DFT results

## MgCdSi2S6 (R3)
MACE-MPA-0 (machine-learned potential) results
transverse speed of sound in a polycrystal: 2.786 km/s
elastic Debye temperature: 350.3 K

## trigonal Ga4AlBP6 (P3m1)
DFT-PBEsol results
transverse speed of sound in a polycrystal: 3.834 km/s
elastic Debye temperature: 477.3 K

## triclinic Sn2Ta3SbO12 (P1)
MACE-MPA-0 (machine-learned potential) results
transverse speed of sound in a polycrystal: 2.785 km/s
elastic Debye temperature: 386.7 K

## triclinic Ag3SbS2TeSe (P1)
DFT-PBEsol results
transverse speed of sound in a polycrystal: 1.364 km/s
elastic Debye temperature: 154.2 K

## rhombohedral TlCoF6 (R-3)
DFT-PBEsol results
transverse speed of sound in a polycrystal: 1.845 km/s
elastic Debye temperature: 252.3 K

## tetragonal MgSc3Mn2 (P4/mmm)
DFT-r2SCAN results
remark: doubtful: it relaxed to a cell whose proportions differ from the given one's by over 8%
transverse speed of sound in a polycrystal: 3.053 km/s
elastic Debye temperature: 366.8 K

## Al5P3Sb2 (I-4m2)
DFT-PBEsol results
transverse speed of sound in a polycrystal: 3.344 km/s
elastic Debye temperature: 386.2 K

## trigonal NaLiZrF6 (P312)
DFT-PBEsol results
transverse speed of sound in a polycrystal: 2.768 km/s
elastic Debye temperature: 395.1 K

## monoclinic AlInSi2O7 (C2)
SevenNet-l3i5 (machine-learned potential) results
transverse speed of sound in a polycrystal: 3.867 km/s
elastic Debye temperature: 580.3 K

## triclinic ordered TaAs0.5P1.5 (P1)
PET-OMAD-S (machine-learned potential) results
transverse speed of sound in a polycrystal: 3.312 km/s
elastic Debye temperature: 432.6 K

## tetragonal SnPbTe2 (P4/mmm)
PET-OMAD-S (machine-learned potential) results
transverse speed of sound in a polycrystal: 1.678 km/s
elastic Debye temperature: 175.0 K
experimental value: Pb0.50Sn0.50Te (alloy, NaCl structure, Fm-3m): Debye temperature 181.7 K (from elastic constants, from room-temperature elastic constants)

## orthorhombic Ga2AlPSb2 (Imm2)
DFT-PBEsol results
transverse speed of sound in a polycrystal: 2.699 km/s
elastic Debye temperature: 302.7 K

## tetragonal AlB2N2P (I-4m2)
vdW-DF2 results
transverse speed of sound in a polycrystal: 6.270 km/s
elastic Debye temperature: 966.9 K

## ScMoN3 (Ama2)
DFT-PBEsol results
transverse speed of sound in a polycrystal: 3.598 km/s
elastic Debye temperature: 511.7 K

## orthorhombic Ga2SeTe2 (Imm2)
DFT (LDA) results
transverse speed of sound in a polycrystal: 1.889 km/s
elastic Debye temperature: 204.9 K

## monoclinic ordered Zn2Ta0.5Nb0.5N3 (Cm)
PET-OMat-S (machine-learned potential) results
transverse speed of sound in a polycrystal: 2.800 km/s
elastic Debye temperature: 397.5 K

## NbW (Cmme)
DFT-r2SCAN results
transverse speed of sound in a polycrystal: 2.480 km/s
elastic Debye temperature: 323.6 K

## monoclinic Tl2LiAgThO4 (Cm)
DFT-PBEsol results
transverse speed of sound in a polycrystal: 1.325 km/s
elastic Debye temperature: 165.9 K

## monoclinic Li2ZnSiSe2S2 (C2)
DFT-PBEsol results
transverse speed of sound in a polycrystal: 2.391 km/s
elastic Debye temperature: 290.3 K

## orthorhombic Al4InNAs4 (Imm2)
MACE-MPA-0 (machine-learned potential) results
transverse speed of sound in a polycrystal: 2.747 km/s
elastic Debye temperature: 329.6 K

## Co4HfNbSi4 (Cmmm)
PET-OMat-S (machine-learned potential) results
transverse speed of sound in a polycrystal: 3.528 km/s
elastic Debye temperature: 496.4 K

## orthorhombic Ni3IrCo4 (C222)
PET-OMat-S (machine-learned potential) results
transverse speed of sound in a polycrystal: 2.970 km/s
elastic Debye temperature: 437.1 K

## tetragonal Nb3ZnPt4 (I4/mmm)
PET-OMat-S (machine-learned potential) results
transverse speed of sound in a polycrystal: 2.352 km/s
elastic Debye temperature: 310.3 K

## rhombohedral CaCd3Ru2Zn6 (R3m)
PET-OMAD-S (machine-learned potential) results
transverse speed of sound in a polycrystal: 2.119 km/s
elastic Debye temperature: 279.7 K